{"formula": "amorphous Ga-Zn oxide (Ga:Zn = 2:1)", "case": "Ga atom (bonded to 5 O; 2.77 Å from the defect) at interstitial H (charge -1; as a hydroxyl; nearest metals Ga at 2.5 Å, Zn at 2.5 Å, Zn at 2.5 Å, Zn at 2.6 Å and Ga at 2.7 Å)", "xc": "HSE06 on r2SCAN geometries", "remark": "such values missed their lab check; a learned potential made the glass; metals trap two of the electrons; includes a lasting rearrangement of the glass", "quadrupole coupling C_Q of ⁷¹Ga [MHz]": -8.8}
{"formula": "gallium zinc oxide (amorphous, 5 Ga per 1 Zn)", "case": "Ga atom (bonded to 6 O at 1.89 to 2.13 Å), defect-free, quenched sample 7", "xc": "DFT (r2SCAN)", "remark": "such values missed their lab check; a learned potential made the glass", "quadrupole coupling C_Q of ⁷¹Ga [MHz]": -22.3, "field-gradient asymmetry η": 0.59}
{"formula": "non-crystalline In–Ga–Zn oxide with [In]:[Ga]:[Zn] = 1:4:1", "case": "Ga atom (bonded to 4 O; 3.76 Å from the defect) at an O vacancy holding one H (charge +1; as H on metal; the missing O was bonded to 2 Ga and 1 Zn; nearest metals Ga at 1.7 Å, Ga at 2.2 Å, Zn at 2.7 Å, Ga at 2.9 Å and Ga at 3.5 Å)", "xc": "LAK on r2SCAN geometries", "remark": "such values missed their lab check; a learned potential made the glass; the sign means little, as η is near 1", "quadrupole coupling C_Q of ⁷¹Ga [MHz]": 19.1}
{"formula": "indium gallium oxide (amorphous, 1 In per 2 Ga)", "case": "Ga atom (bonded to 4 O at 1.79 to 1.89 Å), defect-free, quenched sample 7", "xc": "DFT (r2SCAN)", "remark": "such values missed their lab check; a learned potential made the glass", "quadrupole coupling C_Q of ⁷¹Ga [MHz]": -15.1, "field-gradient asymmetry η": 0.87}
{"formula": "non-crystalline In–Ga–Zn oxide with [In]:[Ga]:[Zn] = 1:2:1", "case": "Ga atom (neighbours O at 1.83, 1.84, 1.87 and 1.92 Å; nearest metal In at 3.09 Å; 3.19 Å from the defect) at an O vacancy (charge +2; the missing O was bonded to 1 In, 2 Ga and 1 Zn; nearest metals In at 2.2 Å, Ga at 2.3 Å, Ga at 2.3 Å, Zn at 2.4 Å and Ga at 3.2 Å)", "xc": "LAK on r2SCAN geometries", "remark": "such values missed their lab check; a learned potential made the glass; includes a lasting rearrangement of the glass; the sign means little, as η is near 1", "quadrupole coupling C_Q of ⁷¹Ga [MHz]": -15.1, "field-gradient asymmetry η": 0.99}
{"formula": "a-Ga2O3", "case": "Ga atom (bonded to 4 O at 1.83 to 1.91 Å) (the higher in coupling of 2 such), defect-free, quenched sample 5", "xc": "DFT (r2SCAN)", "remark": "such values missed their lab check; a learned potential made the glass", "quadrupole coupling C_Q of ⁷¹Ga [MHz]": 15.3, "field-gradient asymmetry η": 0.18}
{"formula": "indium gallium oxide (amorphous, 1 In per 5 Ga)", "case": "Ga atom (neighbours O at 1.89, 1.90 and 1.92 Å; H at 1.54 Å; nearest metal Ga at 3.10 Å; 1.54 Å from the defect) at interstitial H (charge -1; as H on metal; nearest metals Ga at 1.5 Å, In at 2.5 Å, Ga at 2.8 Å, Ga at 2.9 Å and Ga at 3.2 Å)", "xc": "DFT (r2SCAN)", "remark": "such values missed their lab check; a learned potential made the glass; usually not the lowest form at this charge; the sign means little, as η is near 1", "quadrupole coupling C_Q of ⁷¹Ga [MHz]": 35.1, "field-gradient asymmetry η": 0.89}
{"formula": "amorphous Ga-Zn oxide (Ga:Zn = 1:1)", "case": "Ga atom (bonded to 4 O; 3.87 Å from the defect) at interstitial H (charge -1; as a hydroxyl; nearest metals Zn at 2.6 Å, Ga at 2.6 Å, Zn at 2.7 Å, Zn at 2.8 Å and Ga at 2.9 Å)", "xc": "LAK on r2SCAN geometries", "remark": "such values missed their lab check; a learned potential made the glass; metals trap two of the electrons", "quadrupole coupling C_Q of ⁷¹Ga [MHz]": 24.5}